aqueous-phase [B(C2H4NO2)(OH)2], tetrahedral, singlet, ligand bound by 1 amine N and 1 carboxyl O; ligand, in any protonation state: glycinate | ωB97M-V/SMD//B3LYP-D4 with no outer waters | highest occupied MO energy: -10.621 eV | lowest virtual orbital energy εL (possibly a diffuse state): 0.705 eV | solvation free energy (continuum model): -114.6 kJ mol⁻¹ | molecular electric dipole moment: 9.89 D
aqueous [Fe(C2H7NO)(H2O)4]²⁺ ion, octahedral, quintet, ligand bound by 1 alcohol OH and 1 amine N, protonated at coordinated alcohol O; ligand, in any protonation state: ethanolamine | ωB97M-V/SMD//B3LYP-D4 with no outer waters | highest occupied MO energy: -8.815 eV | lowest virtual orbital energy εL (possibly a diffuse state): 0.426 eV | solvation free energy (continuum model): -852.5 kJ mol⁻¹ | electric dipole moment with respect to the center of mass: 2.10 D
aqueous [Ga(C2H4N4)(OH)(H2O)4]²⁺ ion, octahedral, singlet, ligand bound by 1 ring N, protonated at ring N; ligand, in any protonation state: 3-amino-1,2,4-triazole | ωB97M-V/SMD//B3LYP-D4 with no outer waters | highest occupied MO energy: -9.262 eV | lowest virtual orbital energy εL (possibly a diffuse state): 0.304 eV | solvation free energy (continuum model): -855.7 kJ mol⁻¹ | electric dipole moment with respect to the center of mass: 5.90 D
[SnCl2(OH)3(H2O)]⁻(aq), singlet octahedral complex | ωB97M-V/SMD//B3LYP-D4 with no outer waters | highest occupied MO energy: -10.151 eV | lowest virtual orbital energy εL (possibly a diffuse state): 0.227 eV | solvation free energy (continuum model): -288.7 kJ mol⁻¹ | electric dipole moment with respect to the center of mass: 8.08 D
aqueous species Cu(C2H4N4)(H2O)2⁺, T-shaped, singlet, ligand bound by 1 ring N, protonated at ring N; ligand, in any protonation state: 3-amino-1,2,4-triazole | ωB97M-V/SMD//B3LYP-D4 with no outer waters | highest occupied MO energy: -8.922 eV | lowest virtual orbital energy εL (possibly a diffuse state): 0.531 eV | solvation free energy (continuum model): -282.9 kJ mol⁻¹ | electric dipole moment with respect to the center of mass: 9.40 D
aqueous-phase [Y(OH)3(H2O)4], capped octahedral, singlet | ωB97M-V/SMD//B3LYP-D4 with no outer waters | highest occupied MO energy: -10.032 eV | lowest virtual orbital energy εL (possibly a diffuse state): 0.526 eV | solvation free energy (continuum model): -208.4 kJ mol⁻¹ | molecular electric dipole moment: 3.87 D
aqueous [Ce(C6H4O2)(H2O)7]⁺, tricapped trigonal prismatic, doublet, ligand bound by 2 phenolic O; ligand, in any protonation state: catecholate | ωB97M-V/SMD//B3LYP-D4 with no outer waters | highest occupied MO energy: -7.257 eV | lowest virtual orbital energy εL (possibly a diffuse state): 0.335 eV | solvation free energy (continuum model): -415.5 kJ mol⁻¹ | electric dipole moment with respect to the center of mass: 19.87 D
[B(OH)4]⁻(aq), tetrahedrally coordinated, S = 0 state | ωB97M-V/SMD//B3LYP-D4 with no outer waters | highest occupied MO energy: -10.084 eV | lowest virtual orbital energy εL (possibly a diffuse state): 0.796 eV | solvation free energy (continuum model): -315.7 kJ mol⁻¹ | electric dipole moment with respect to the center of mass: 0.01 D
aqueous-phase [RuF3(H2O)3], six-coordinate octahedral, total spin 1/2 | ωB97M-V/SMD//B3LYP-D4 with no outer waters | highest occupied MO energy: -8.827 eV | lowest virtual orbital energy εL (possibly a diffuse state): -0.105 eV | solvation free energy (continuum model): -233.3 kJ mol⁻¹ | molecular electric dipole moment: 13.07 D
HSO4 monoanion in an aqueous medium, singlet, protonated at sulfuryl O; ligand, in any protonation state: sulfate | ωB97M-V/SMD//B3LYP-D4 with no outer waters | highest occupied MO energy: -10.128 eV | lowest virtual orbital energy εL (possibly a diffuse state): 0.955 eV | solvation free energy (continuum model): -285.1 kJ mol⁻¹ | electric dipole moment with respect to the center of mass: 4.09 D
aqueous [InI(H2O)5]²⁺ ion, singlet octahedral complex | ωB97M-V/SMD//B3LYP-D4 with no outer waters | highest occupied MO energy: -9.703 eV | lowest virtual orbital energy εL (possibly a diffuse state): -0.310 eV | solvation free energy (continuum model): -1011.0 kJ mol⁻¹ | electric dipole moment with respect to the center of mass: 24.53 D
aqueous CN⁻, singlet; ligand, in any protonation state: cyanide | ωB97M-V/SMD//B3LYP-D4 with no outer waters | highest occupied MO energy: -9.935 eV | lowest virtual orbital energy εL (possibly a diffuse state): 2.224 eV | solvation free energy (continuum model): -266.2 kJ mol⁻¹ | electric dipole moment with respect to the center of mass: 0.54 D
water-solvated C2H5NO2, singlet, protonated at amine N; ligand, in any protonation state: glycinate | ωB97M-V/SMD//B3LYP-D4 with no outer waters | highest occupied MO energy: -9.966 eV | lowest virtual orbital energy εL (possibly a diffuse state): 1.012 eV | solvation free energy (continuum model): -195.6 kJ mol⁻¹ | molecular electric dipole moment: 15.44 D
aqueous [Cu(SO4)(OH)(H2O)3]⁻, square pyramidal, doublet, ligand bound by 1 sulfuryl O; ligand, in any protonation state: sulfate | ωB97M-V/SMD//B3LYP-D4 with no outer waters | highest occupied MO energy: -9.754 eV | lowest virtual orbital energy εL (possibly a diffuse state): -0.186 eV | solvation free energy (continuum model): -386.5 kJ mol⁻¹ | electric dipole moment with respect to the center of mass: 17.15 D
aqueous species Fe(NH3)2(OH)(H2O)2⁺, trigonal bipyramidal, quintet | ωB97M-V/SMD//B3LYP-D4 with no outer waters | highest occupied MO energy: -8.336 eV | lowest virtual orbital energy εL (possibly a diffuse state): 0.585 eV | solvation free energy (continuum model): -314.6 kJ mol⁻¹ | electric dipole moment with respect to the center of mass: 6.72 D
aqueous [La(HPO4)(H2O)8]⁺, capped square antiprismatic, singlet, ligand bound by 1 phosphoryl O, protonated at phosphoryl O; ligand, in any protonation state: phosphate | ωB97M-V/SMD//B3LYP-D4 with no outer waters | highest occupied MO energy: -9.742 eV | lowest virtual orbital energy εL (possibly a diffuse state): 0.312 eV | solvation free energy (continuum model): -608.6 kJ mol⁻¹ | electric dipole moment with respect to the center of mass: 29.86 D
aqueous [Sn(NH2OH)(H2O)5]²⁺, distorted pentagonal pyramidal, singlet, ligand bound by 1 O on N, protonated at amine N; ligand, in any protonation state: hydroxylamine | ωB97M-V/SMD//B3LYP-D4 with no outer waters | highest occupied MO energy: -9.836 eV | lowest virtual orbital energy εL (possibly a diffuse state): 0.543 eV | solvation free energy (continuum model): -834.4 kJ mol⁻¹ | electric dipole moment with respect to the center of mass: 5.18 D
aqueous [Sb(OH)4(H2O)2]⁺, distorted octahedral, singlet | ωB97M-V/SMD//B3LYP-D4 with no outer waters | highest occupied MO energy: -11.844 eV | lowest virtual orbital energy εL (possibly a diffuse state): -0.411 eV | solvation free energy (continuum model): -392.1 kJ mol⁻¹ | electric dipole moment with respect to the center of mass: 11.77 D
aqueous species Sn(NH3)2(OH)(H2O)⁺, distorted seesaw, singlet | ωB97M-V/SMD//B3LYP-D4 with no outer waters | highest occupied MO energy: -9.065 eV | lowest virtual orbital energy εL (possibly a diffuse state): 0.739 eV | solvation free energy (continuum model): -302.7 kJ mol⁻¹ | electric dipole moment with respect to the center of mass: 8.76 D
aqueous [Ga(C10H12N2O8)]⁻, distorted octahedral, singlet, ligand bound by 2 amine N and 4 carboxyl O; ligand, in any protonation state: ethylenediaminetetraacetate | ωB97M-V/SMD//B3LYP-D4 with no outer waters | highest occupied MO energy: -9.832 eV | lowest virtual orbital energy εL (possibly a diffuse state): 0.833 eV | solvation free energy (continuum model): -329.6 kJ mol⁻¹ | electric dipole moment with respect to the center of mass: 19.72 D
aqueous species Ru(HO2)(H2O)5³⁺, octahedral, triplet, ligand bound by 1 O, protonated at O; ligand, in any protonation state: peroxide | ωB97M-V/SMD//B3LYP-D4 with no outer waters (remark: a structure keeps a stray imaginary mode; a ligand is largely a radical, so the oxidation state is only formal) | highest occupied MO energy: -11.072 eV | lowest virtual orbital energy εL (possibly a diffuse state): -2.468 eV | solvation free energy (continuum model): -1967.3 kJ mol⁻¹ | electric dipole moment with respect to the center of mass: 5.31 D
aqueous [MoOF4(OH)]⁻, octahedral, singlet | ωB97M-V/SMD//B3LYP-D4 with no outer waters | highest occupied MO energy: -11.951 eV | lowest virtual orbital energy εL (possibly a diffuse state): -1.249 eV | solvation free energy (continuum model): -229.0 kJ mol⁻¹ | electric dipole moment with respect to the center of mass: 3.52 D
aqueous [Cu(SO4)2(H2O)4]²⁻, octahedral, doublet, ligand bound by 2 sulfuryl O; ligand, in any protonation state: sulfate | ωB97M-V/SMD//B3LYP-D4 with no outer waters | highest occupied MO energy: -9.853 eV | lowest virtual orbital energy εL (possibly a diffuse state): -0.431 eV | solvation free energy (continuum model): -783.8 kJ mol⁻¹ | electric dipole moment with respect to the center of mass: 0.05 D
[AgCl(OH)]⁻(aq), singlet state, linear geometry | ωB97M-V/SMD//B3LYP-D4 with no outer waters | highest occupied MO energy: -9.192 eV | lowest virtual orbital energy εL (possibly a diffuse state): 0.735 eV | solvation free energy (continuum model): -244.4 kJ mol⁻¹ | electric dipole moment with respect to the center of mass: 1.81 D
aqueous [VO(NH3)(H2O)4]²⁺ ion, six-coordinate octahedral, total spin 1/2 | ωB97M-V/SMD//B3LYP-D4 with no outer waters | highest occupied MO energy: -10.736 eV | lowest virtual orbital energy εL (possibly a diffuse state): -0.104 eV | solvation free energy (continuum model): -959.9 kJ mol⁻¹ | electric dipole moment with respect to the center of mass: 10.93 D
aqueous C3H12N2²⁺, singlet, protonated at amine N ×2; ligand, in any protonation state: 1,3-diaminopropane | ωB97M-V/SMD//B3LYP-D4 with no outer waters | highest occupied MO energy: -12.292 eV | lowest virtual orbital energy εL (possibly a diffuse state): 1.026 eV | solvation free energy (continuum model): -908.0 kJ mol⁻¹ | electric dipole moment with respect to the center of mass: 2.41 D
water-solvated C6H15NO3, singlet, protonated at alcohol O ×3; ligand, in any protonation state: triethanolamine | ωB97M-V/SMD//B3LYP-D4 with no outer waters | highest occupied MO energy: -8.460 eV | lowest virtual orbital energy εL (possibly a diffuse state): 1.077 eV | solvation free energy (continuum model): -57.6 kJ mol⁻¹ | molecular electric dipole moment: 6.07 D
[Ga(C2H5O7P2)(OH)(H2O)2]⁻(aq), trigonal bipyramidal, singlet, ligand bound by 2 phosphoryl O, protonated at alcohol O and phosphoryl O; ligand, in any protonation state: 1-hydroxyethane-1,1-diphosphonate | ωB97M-V/SMD//B3LYP-D4 with no outer waters | highest occupied MO energy: -9.665 eV | lowest virtual orbital energy εL (possibly a diffuse state): 0.592 eV | solvation free energy (continuum model): -338.7 kJ mol⁻¹ | electric dipole moment with respect to the center of mass: 7.63 D
aqueous-phase [Zr(H3SiO4)(OH)3(H2O)2], distorted octahedral, singlet, ligand bound by 1 O, protonated at O ×3; ligand, in any protonation state: silicate | ωB97M-V/SMD//B3LYP-D4 with no outer waters | highest occupied MO energy: -10.756 eV | lowest virtual orbital energy εL (possibly a diffuse state): 0.468 eV | solvation free energy (continuum model): -226.2 kJ mol⁻¹ | molecular electric dipole moment: 15.60 D
aqueous [MoOF2(OH)3]²⁻, octahedral, doublet | ωB97M-V/SMD//B3LYP-D4 with no outer waters | highest occupied MO energy: -7.868 eV | lowest virtual orbital energy εL (possibly a diffuse state): 0.966 eV | solvation free energy (continuum model): -896.6 kJ mol⁻¹ | electric dipole moment with respect to the center of mass: 0.49 D
[As(HO2)3(OH)3]⁻(aq), octahedral, singlet, ligand bound by 3 O, protonated at O ×3; ligand, in any protonation state: peroxide | ωB97M-V/SMD//B3LYP-D4 with no outer waters | highest occupied MO energy: -9.903 eV | lowest virtual orbital energy εL (possibly a diffuse state): 0.768 eV | solvation free energy (continuum model): -313.9 kJ mol⁻¹ | electric dipole moment with respect to the center of mass: 3.57 D
aqueous [Al(H2NSO3)(H2O)5]²⁺, octahedral, singlet, ligand bound by 1 sulfuryl O; ligand, in any protonation state: sulfamate | ωB97M-V/SMD//B3LYP-D4 with no outer waters | highest occupied MO energy: -11.216 eV | lowest virtual orbital energy εL (possibly a diffuse state): 0.274 eV | solvation free energy (continuum model): -1020.8 kJ mol⁻¹ | electric dipole moment with respect to the center of mass: 23.77 D